K2NaAg3C6 (C2/m)
functional: mBJ
direction-averaged hole mass m_h (harmonic mean): 1.469 m_e

Cs1 F6 Sc1 Zn1 (P312, trigonal)
functional: r2SCAN meta-GGA
remark: doubtful
direction-averaged hole mass m_h (harmonic mean): 6.836 m_e

Cd2 Mg2 Te5 Zn1 (Cm, monoclinic)
functional: r2SCAN meta-GGA
direction-averaged hole mass m_h (harmonic mean): 0.356 m_e

SrB2PtO6 (R-3)
functional: DFT (PBEsol)
direction-averaged hole mass m_h (harmonic mean): 2.077 m_e
modulus of rigidity (Hill average): 46.47 GPa
VRH-averaged elastic modulus E: 124.2 GPa
C11: 243.2 GPa
C12: 103.1 GPa

Ba3 C3 N3 Rh1 (P6₃/m, hexagonal), uniaxial strain ε = -1.6% along [11-20]
functional: DFT (PBEsol)
direction-averaged hole mass m_h (harmonic mean): 1.286 m_e
energy relative to the unstrained structure: 1.106 meV/atom
uniaxial stress σ (positive in tension): -0.896 GPa

C₄₆H₄₄N₆S₂ (P-1, triclinic)
functional: SCC-DFTB+LJ (tight binding)
remark: doubtful
direction-averaged hole mass m_h (harmonic mean): 3.267 m_e

YF3 (P63/mmc)
functional: DFT-LDA
direction-averaged hole mass m_h (harmonic mean): 2.284 m_e

As2 Ca1 Mg1 Rb2 (P-4m2, tetragonal)
functional: LDA (VWN)
remark: doubtful
direction-averaged hole mass m_h (harmonic mean): 1.716 m_e